Simulation summary

When unsaturated Si bond on an Si atom bonded to one Ge, one O and one Si near the interface of HfO₂/SiO₂ on Si₀.₇₅Ge₀.₂₅(001) with the in-plane lattice constant of Si (0.6 Å into the Si0.75Ge0.25 from interface 1, the upper (001) face of Si0.75Ge0.25 against SiO2, total charge +1, reaction: Si-H → H in one of that atom's back bonds) is calculated with r2SCAN meta-GGA (remark: one path at one site in one model; the end is hardly a minimum; the same calculation in HSE06 missed its lab check), the energy of the final state relative to the neutral passivated site alone and a hole at the valence-band edge of Si₀.₇₅Ge₀.₂₅ is 2.19 eV.